DFT results

[PBEsol] Pd4BiAs3 (space group Imm2): bulk modulus = 132 GPa
[r²SCAN] RhTe₂Y₆ (space group P31m), neutral Rhᵢ defect, 27 atoms/cell: largest shift of a host atom = 0.481 Å
[LDA] Ag₃LaY₂ (space group P4/mmm): density of states within about 0.4 eV of the Fermi level = 0.922 states/eV per atom
[r²SCAN] scheelite-type GeO₄Zr: calculated widest gap near the Fermi level = 4.596 eV, calculated gap between filled and empty levels = 4.596 eV
[r²SCAN] V₈W (space group I4/mmm): density of states within about 0.2 eV of the Fermi level = 1.477 states/eV per atom
[PBEsol] As₅BGa₂In₂ (space group R3m): volume = 23.0 Å³ per atom
[PBEsol] C15 Mo₂Zr (space group Fd3̄m): density of states within about 0.4 eV of the Fermi level = 0.626 states/eV per atom
[HSE06] Ga₂GeRh₂ (space group P3̄m1), Pb_{Ga} defect, substituted fraction x = 1/12: density of states within about 0.4 eV of the Fermi level = 0.352 states/eV per atom
[PET-OMat-S (machine-learned potential)] Pu2ZnGa3 (space group R-3m): shear modulus (Hill average) = 35.68 GPa, Young's modulus (Hill average) = 90.86 GPa, highest zone-centre vibration of the computed cell = 234.9 cm⁻¹, energy of mixing from PuZn2 and PuGa2 in the Fd-3m structure = -24.22 meV/atom, Poisson's ratio (Hill average) = 0.273, longitudinal speed of sound in a polycrystal = 3.232 km/s
[PBEsol] (112̄0) AsI₆MnTl surface (space group P312), 7.3-Å-thick slab: ionization potential = 5.74 eV
[HSE06] monoclinic Lu₂O₃ (space group C2/m), P_{O} defect (site 2 of 5), substituted fraction x = 1/18: calculated widest gap near the Fermi level = 1.877 eV, calculated gap between filled and empty levels = 1.877 eV, net spin moment of the cell = 1 μB, largest spin moment on one atom = 0.365 μB [lab value: undoped Lu2O3 (Ia-3): band gap = 5.5 eV]
[rev-vdW-DF2] Ge₄Ni₂PdPt (space group Pm): density of states within about 0.4 eV of the Fermi level = 0.313 states/eV per atom
[rev-vdW-DF2] La4YIn5 (space group P4/mmm) (remark: doubtful: it includes the strain energy of another functional's geometry): formation energy = -0.54 eV per atom
[r²SCAN+rVV10] CoSiTi (space group P6̄2m), Ni_{Co} defect, substituted fraction x = 1/9: density of states within about 0.4 eV of the Fermi level = 0.624 states/eV per atom
[PBEsol] (100) Ge₃Ru₄V surface (space group I4/mmm), 8.4-Å-thick slab: net magnetic moment = 0.00 μB per atom
[LDA] (101) CoPdZr₄ surface (space group P4/mcc), 6.2-Å-thick slab: work function = 3.32 eV